Calculated properties

LAK on r2SCAN geometries predicts that Zn2SnO4 (P4122) with W at 6.25% of the Sn positions and a dopant density of 7.7×10^20 cm^-3 (non-SOC calculation, ordered array of neutral impurities, host at its undoped r2SCAN lattice constants) (remark: the same calculation in HSE06 missed its lab check; dopant states pin the Fermi level, so the carrier count is an estimate) has a c-axis electron conductivity mass of the pristine host under equivalent rigid-band n-type doping of 0.384 m₀ and an optical effective mass perpendicular to the c axis (undoped host, rigid bands, same electron concentration) of 0.379 m₀.
HSE06 on r2SCAN geometries gives heavily carbon-doped GaAlAs2 (P-4m2) with 6.25% arsenic-site substitution (1.4×10²¹ cm⁻³) (atomically ordered alloy, neutral dopants on a regular lattice, r2SCAN cell of the dopant-free crystal, SOC off) (remark: this method missed its lab check) a c-axis optical mass m*_opt (undoped host, rigid bands, same hole concentration) of 0.493 m₀ and an optical mass for E ⊥ c in the rigid-band model of the undoped crystal at matched hole density of 0.495 m₀.
r2SCAN meta-GGA predicts that heavily zinc-doped GaAlAs2 (P-4m2) with 12.5% gallium-site substitution (1.4×10²¹ cm⁻³) (atomically ordered alloy, neutral dopants on a regular lattice, r2SCAN cell of the dopant-free crystal, SOC off) (remark: the same calculation in HSE06 missed its lab check) has a c-axis optical mass m*_opt (undoped host, rigid bands, same hole concentration) of 0.510 m₀ and an optical mass for E ⊥ c in the rigid-band model of the undoped crystal at matched hole density of 0.510 m₀.
HSE06 on r2SCAN geometries predicts that Al_Cd-doped wurtzite CdS (P63mc, 2.78% of Cd sites, 5.5×10²⁰ cm⁻³) (ordered neutral dopants, r2SCAN+rVV10 lattice parameters of the pristine host, spin-orbit coupling neglected) (remark: this method missed its lab check) has a c-axis electron conductivity mass of the pristine host under equivalent rigid-band n-type doping of 0.338 m₀ and an optical effective mass perpendicular to the c axis (undoped host, rigid bands, same electron concentration) of 0.370 m₀.